Calculations on an O atom (bonded to 1 Ga and 2 Zn; to 2 Ga and 1 Zn without the defect; 2.31 Å from the defect) at interstitial H (charge -1; as a hydroxyl; nearest metals Ga at 2.4 Å, Zn at 2.4 Å, Zn at 2.5 Å, Zn at 2.6 Å and Zn at 2.7 Å) in amorphous Ga-Zn mixed oxide with a molar Ga-to-Zn ratio of 1:2 with DFT (r2SCAN) (remark: such values missed their lab check; a learned potential made the glass; metals trap two of the electrons, and in HSE06 such forms are almost never as stable as charge +1) yield a ¹⁷O quadrupolar coupling constant C_Q of 4.95 MHz and an electric-field-gradient (EFG) asymmetry η of 0.34.

Calculations on an O atom (bonded to 2 In and 2 Zn; 3.72 Å from the defect) at interstitial H (charge -1; as H on metal; nearest metals In at 1.8 Å, Ga at 1.9 Å, Zn at 2.5 Å, Zn at 3.2 Å and In at 3.3 Å) in amorphous multicomponent oxide with In, Ga and Zn cations in a mole ratio of 2:1:3 with DFT (r2SCAN) (remark: such values missed their lab check; a learned potential made the glass; usually not the lowest form at this charge; includes a lasting rearrangement of the glass) yield a ¹⁷O quadrupolar coupling constant C_Q of -2.69 MHz and an electric-field-gradient (EFG) asymmetry η of 0.10.

With HSE06 on r2SCAN geometries, we obtain for an O atom (bonded to 2 Ga and 1 Zn; 2.65 Å from the defect) at interstitial H (charge +1; as a hydroxyl; nearest metals Ga at 2.5 Å, Ga at 2.5 Å, Ga at 2.8 Å, Zn at 3.1 Å and Zn at 3.3 Å) in amorphous Ga-Zn oxide (Ga:Zn = 5:1) (remark: such values missed their lab check; a learned potential made the glass) a ¹⁷O quadrupolar coupling constant C_Q of 4.36 MHz.

Calculations on an O atom (bonded to 3 In and 1 Zn; 2.87 Å from the defect) (the higher in coupling of 2 such) at interstitial H (charge -1; as H on metal; nearest metals In at 1.8 Å, In at 2.0 Å, Zn at 2.9 Å, Zn at 3.1 Å and In at 3.4 Å) in amorphous In-Zn mixed oxide with a molar In-to-Zn ratio of 2:1 with LAK on r2SCAN geometries (remark: such values missed their lab check; a learned potential made the glass; usually not the lowest form at this charge) yield a ¹⁷O quadrupolar coupling constant C_Q of 2.42 MHz.

Calculations on an O atom (bonded to 1 In and 2 Ga; 2.95 Å from the defect) at an O vacancy holding one H (charge +1; as H on metal; the missing O was bonded to 1 In and 3 Ga; nearest metals Ga at 1.9 Å, Ga at 1.9 Å, Ga at 2.4 Å, In at 2.7 Å and Ga at 3.2 Å) in amorphous In-Ga oxide (In:Ga = 1:2) with LAK on r2SCAN geometries (remark: such values missed their lab check; a learned potential made the glass) yield a ¹⁷O quadrupolar coupling constant C_Q of 5.17 MHz.

With HSE06 on r2SCAN geometries, we obtain for an O atom (bonded to 1 In and 2 Ga; 3.19 Å from the defect) at an O vacancy holding one H (charge -1; as H on metal; the missing O was bonded to 2 In and 2 Ga; nearest metals Ga at 1.6 Å, In at 2.1 Å, Ga at 2.2 Å, In at 2.8 Å and Zn at 3.4 Å) in amorphous multicomponent oxide with In, Ga and Zn cations in a mole ratio of 3:2:1 (remark: such values missed their lab check; a learned potential made the glass; it may ionize in a larger cell; metals trap two of the electrons, and in HSE06 such forms are almost never as stable as charge +1) a ¹⁷O quadrupolar coupling constant C_Q of 4.61 MHz.

With HSE06 on r2SCAN geometries, we obtain for an O atom (bonded to 4 Zn; 3.73 Å from the defect) at an O vacancy holding one H (charge +1; as H on metal; the missing O was bonded to 4 Zn; nearest metals Zn at 1.8 Å, Zn at 1.9 Å, Zn at 2.6 Å, Zn at 2.7 Å and Zn at 3.1 Å) in amorphous Ga-Zn mixed oxide with a molar Ga-to-Zn ratio of 1:5 (remark: such values missed their lab check; a learned potential made the glass) a ¹⁷O quadrupolar coupling constant C_Q of -2.63 MHz.

With HSE06 on r2SCAN geometries, we obtain for an O atom (bonded to 1 In and 3 Zn; 2.59 Å from the defect) at interstitial H (charge -1; as a hydroxyl; nearest metals Zn at 2.4 Å, In at 2.4 Å, Zn at 2.4 Å, In at 2.5 Å and Zn at 2.9 Å) in amorphous multicomponent oxide with In, Ga and Zn cations in a mole ratio of 5:1:6 (remark: such values missed their lab check; a learned potential made the glass; the structure isn't a minimum in HSE06; it may ionize in a larger cell; metals trap two of the electrons, and in HSE06 such forms are almost never as stable as charge +1) a ¹⁷O quadrupolar coupling constant C_Q of -1.86 MHz.

Calculations on an O atom (bonded to 2 In and 2 Zn; 2.59 Å from the defect) at interstitial H (charge -1; as a hydroxyl; nearest metals Zn at 2.5 Å, Zn at 2.6 Å, Zn at 2.6 Å, Zn at 2.6 Å and In at 2.7 Å) in amorphous In-Ga-Zn oxide (In:Ga:Zn = 1:1:2) with DFT (r2SCAN) (remark: such values missed their lab check; a learned potential made the glass; it may ionize in a larger cell; metals trap two of the electrons, and in HSE06 such forms are almost never as stable as charge +1; includes a lasting rearrangement of the glass) yield a ¹⁷O quadrupolar coupling constant C_Q of 1.58 MHz and an electric-field-gradient (EFG) asymmetry η of 0.37.

With LAK on r2SCAN geometries, we obtain for an O atom (bonded to 1 In and 2 Ga; 3.39 Å from the defect) at interstitial H (charge +1; as a hydroxyl; nearest metals Ga at 2.4 Å, Ga at 2.6 Å, In at 2.7 Å, Ga at 2.8 Å and Ga at 3.0 Å) in amorphous multicomponent oxide with In, Ga and Zn cations in a mole ratio of 2:3:1 (remark: such values missed their lab check; a learned potential made the glass) a ¹⁷O quadrupolar coupling constant C_Q of 4.90 MHz.

Calculations on an O atom (bonded to 3 In; 3.13 Å from the defect) at interstitial H (charge +1; as a hydroxyl; nearest metals In at 2.4 Å, In at 2.6 Å, In at 2.7 Å, In at 2.9 Å and In at 3.0 Å) in In$_2$O$_3$ with an amorphous structure with DFT (r2SCAN) (remark: such values missed their lab check; a learned potential made the glass) yield a ¹⁷O quadrupolar coupling constant C_Q of 4.54 MHz and an electric-field-gradient (EFG) asymmetry η of 0.64.

With DFT (r2SCAN), we obtain for an O atom (bonded to 3 In and 1 Zn; 3.01 Å from the defect) at an O vacancy (charge +2; the missing O was bonded to 2 In and 2 Zn; nearest metals Zn at 2.2 Å, In at 2.3 Å, In at 2.5 Å, Zn at 2.5 Å and In at 3.4 Å) in amorphous In-Ga-Zn oxide (In:Ga:Zn = 10:1:1) (remark: such values missed their lab check; a learned potential made the glass) a ¹⁷O quadrupolar coupling constant C_Q of 2.77 MHz and an electric-field-gradient (EFG) asymmetry η of 0.65.

Calculations on an O atom (bonded to 3 In; to 4 In without the defect; 2.99 Å from the defect) at interstitial H (charge -1; as a hydroxyl; nearest metals In at 2.6 Å, In at 2.6 Å, In at 2.8 Å, In at 2.9 Å and In at 3.3 Å) in amorphous In-Ga oxide (In:Ga = 2:1) with HSE06 on r2SCAN geometries (remark: such values missed their lab check; a learned potential made the glass; metals trap two of the electrons, and in HSE06 such forms are almost never as stable as charge +1) yield a ¹⁷O quadrupolar coupling constant C_Q of 2.59 MHz.

Calculations on an O atom (bonded to 1 In and 2 Ga; 2.57 Å from the defect) at interstitial H (charge -1; as H on metal; nearest metals Zn at 1.6 Å, Ga at 1.9 Å, Ga at 3.0 Å, Ga at 3.1 Å and Ga at 3.2 Å) in amorphous multicomponent oxide with In, Ga and Zn cations in a mole ratio of 1:2:1 with LAK on r2SCAN geometries (remark: such values missed their lab check; a learned potential made the glass; usually not the lowest form at this charge) yield a ¹⁷O quadrupolar coupling constant C_Q of 5.95 MHz.

Calculations on an O atom (bonded to 1 In, 1 Ga and 1 Zn; 3.58 Å from the defect) at an O vacancy (charge +2; the missing O was bonded to 1 In, 1 Ga and 2 Zn; nearest metals Zn at 1.9 Å, Ga at 2.0 Å, Zn at 2.4 Å, In at 2.5 Å and Ga at 3.2 Å) in InGaZnO$_4$ with an amorphous structure with LAK on r2SCAN geometries (remark: such values missed their lab check; a learned potential made the glass) yield a ¹⁷O quadrupolar coupling constant C_Q of 4.84 MHz.

Calculations on an O atom (bonded to 3 Ga at 1.85 to 1.89 Å) in Ga$_2$O$_3$ with an amorphous structure (defect-free, quenched sample 6) with DFT (r2SCAN) (remark: such values missed their lab check; a learned potential made the glass) yield a ¹⁷O quadrupolar coupling constant C_Q of 5.39 MHz and an electric-field-gradient (EFG) asymmetry η of 0.19.

Calculations on an O atom (bonded to 1 In and 2 Ga at 1.83 to 2.07 Å) in amorphous In-Ga mixed oxide with a molar In-to-Ga ratio of 1:5 (defect-free, quenched sample 5) with HSE06 on r2SCAN geometries (remark: such values missed their lab check; a learned potential made the glass) yield a ¹⁷O quadrupolar coupling constant C_Q of 5.65 MHz.

Calculations on an O atom (bonded to 4 In at 2.11 to 2.21 Å) in amorphous In-Ga-Zn oxide (In:Ga:Zn = 4:1:1) (defect-free, quenched sample 5) with HSE06 on r2SCAN geometries (remark: such values missed their lab check; a learned potential made the glass) yield a ¹⁷O quadrupolar coupling constant C_Q of 2.35 MHz.

Calculations on an O atom (bonded to 2 In, 1 Ga and 1 Zn; 4.00 Å from the defect) at interstitial H (charge -1; as a hydroxyl; nearest metals Ga at 2.4 Å, Ga at 2.7 Å, Ga at 2.7 Å, Zn at 2.7 Å and Zn at 2.7 Å) in amorphous In-Ga-Zn oxide (In:Ga:Zn = 1:3:2) with DFT (r2SCAN) (remark: such values missed their lab check; a learned potential made the glass; metals trap two of the electrons, and in HSE06 such forms are almost never as stable as charge +1; includes a lasting rearrangement of the glass) yield a ¹⁷O quadrupolar coupling constant C_Q of -2.80 MHz and an electric-field-gradient (EFG) asymmetry η of 0.63.

With HSE06 on r2SCAN geometries, we obtain for an O atom (of a hydroxyl; neighbours Zn at 2.01 Å (which has 4 O), In at 2.24 Å (4 O); H at 0.980 Å; 0.98 Å from the defect) at interstitial H (charge -1; as a hydroxyl; nearest metals Zn at 2.5 Å, Zn at 2.6 Å, In at 2.7 Å, In at 2.8 Å and In at 3.1 Å) in amorphous In-Ga-Zn oxide (In:Ga:Zn = 1:3:6) (remark: such values missed their lab check; a learned potential made the glass; metals trap two of the electrons, and in HSE06 such forms are almost never as stable as charge +1) a ¹⁷O quadrupolar coupling constant C_Q of -5.02 MHz and an electric-field-gradient (EFG) asymmetry η of 0.83.

Calculations on an O atom (neighbours Zn at 2.03 Å (which has 5 O), In at 2.08 Å (6 O), Zn at 2.08 Å (4 O), In at 2.10 Å (4 O); 3.17 Å from the defect) at an O vacancy holding one H (charge -1; as H on metal; the missing O was bonded to 1 In, 1 Ga and 1 Zn; nearest metals Ga at 1.5 Å, In at 1.9 Å, Zn at 2.4 Å, Ga at 3.4 Å and Ga at 3.6 Å) in amorphous In-Ga-Zn oxide (In:Ga:Zn = 2:1:1) with LAK on r2SCAN geometries (remark: such values missed their lab check; a learned potential made the glass; it may ionize in a larger cell; metals trap two of the electrons, and in HSE06 such forms are almost never as stable as charge +1; the sign means little, as η is near 1) yield a ¹⁷O quadrupolar coupling constant C_Q of -2.46 MHz and an electric-field-gradient (EFG) asymmetry η of 0.81.

Calculations on an O atom (bonded to 2 In and 1 Zn at 1.89 to 2.12 Å) in amorphous multicomponent oxide with In, Ga and Zn cations in a mole ratio of 3:1:1 (defect-free, quenched sample 5) with DFT (r2SCAN) (remark: such values missed their lab check; a learned potential made the glass; the sign means little, as η is near 1) yield a ¹⁷O quadrupolar coupling constant C_Q of -5.18 MHz and an electric-field-gradient (EFG) asymmetry η of 0.96.

With HSE06 on r2SCAN geometries, we obtain for an O atom (bonded to 2 Ga and 1 Zn; 3.16 Å from the defect) at an O vacancy holding two H (charge +2; as one H on metal and a hydroxyl; the missing O was bonded to 2 Ga and 2 Zn; nearest metals Ga at 1.9 Å, Zn at 1.9 Å, Ga at 2.4 Å, Zn at 2.5 Å and Zn at 3.3 Å) in amorphous Ga-Zn mixed oxide with a molar Ga-to-Zn ratio of 2:1 (remark: such values missed their lab check; a learned potential made the glass) a ¹⁷O quadrupolar coupling constant C_Q of 5.29 MHz.

With HSE06 on r2SCAN geometries, we obtain for an O atom (bonded to 1 In and 4 Zn; 3.29 Å from the defect) at an O vacancy (charge +2; the missing O was bonded to 4 Zn; nearest metals Zn at 1.8 Å, Zn at 1.9 Å, Zn at 2.0 Å, Zn at 2.1 Å and Zn at 3.0 Å) in amorphous In-Zn mixed oxide with a molar In-to-Zn ratio of 1:3 (remark: such values missed their lab check; a learned potential made the glass) a ¹⁷O quadrupolar coupling constant C_Q of 1.81 MHz.

Calculations on an O atom (bonded to 2 Ga and 1 Zn; 3.91 Å from the defect) at an O vacancy holding two H (charge +2; as one H on metal and a hydroxyl; the missing O was bonded to 1 Ga and 2 Zn; nearest metals Ga at 1.7 Å, Zn at 2.1 Å, Zn at 2.1 Å, Zn at 2.9 Å and Zn at 3.8 Å) in amorphous Ga-Zn oxide (Ga:Zn = 1:1) with DFT (r2SCAN) (remark: such values missed their lab check; a learned potential made the glass) yield a ¹⁷O quadrupolar coupling constant C_Q of 5.34 MHz and an electric-field-gradient (EFG) asymmetry η of 0.12.

With DFT (r2SCAN), we obtain for an O atom (bonded to 1 In and 2 Ga; to 1 In and 3 Ga without the defect; 3.75 Å from the defect) at an O vacancy holding two H (charge +2; as one H on metal and a hydroxyl; the missing O was bonded to 3 In and 1 Ga; nearest metals In at 2.0 Å, In at 2.2 Å, Ga at 2.4 Å, In at 2.8 Å and In at 3.8 Å) in amorphous In-Ga mixed oxide with a molar In-to-Ga ratio of 1:1 (remark: such values missed their lab check; a learned potential made the glass) a ¹⁷O quadrupolar coupling constant C_Q of 4.49 MHz and an electric-field-gradient (EFG) asymmetry η of 0.52.

Calculations on an O atom (bonded to 1 In and 2 Zn; 3.80 Å from the defect) at interstitial H (charge +1; as a hydroxyl; nearest metals Zn at 2.3 Å, Zn at 2.5 Å, Zn at 2.5 Å, In at 2.6 Å and Zn at 2.7 Å) in amorphous In-Zn mixed oxide with a molar In-to-Zn ratio of 1:2 with DFT (r2SCAN) (remark: such values missed their lab check; a learned potential made the glass) yield a ¹⁷O quadrupolar coupling constant C_Q of 4.32 MHz and an electric-field-gradient (EFG) asymmetry η of 0.42.

Calculations on an O atom (bonded to 1 In and 3 Zn at 1.99 to 2.26 Å) in amorphous In-Zn mixed oxide with a molar In-to-Zn ratio of 1:1 (defect-free, quenched sample 6) with DFT (r2SCAN) (remark: such values missed their lab check; a learned potential made the glass) yield a ¹⁷O quadrupolar coupling constant C_Q of 4.10 MHz and an electric-field-gradient (EFG) asymmetry η of 0.38.

With HSE06 on r2SCAN geometries, we obtain for an O atom (bonded to 1 In and 3 Zn at 1.97 to 2.14 Å) in amorphous multicomponent oxide with In, Ga and Zn cations in a mole ratio of 2:1:2 (defect-free, quenched sample 6) (remark: such values missed their lab check; a learned potential made the glass; the sign means little, as η is near 1) a ¹⁷O quadrupolar coupling constant C_Q of 1.87 MHz.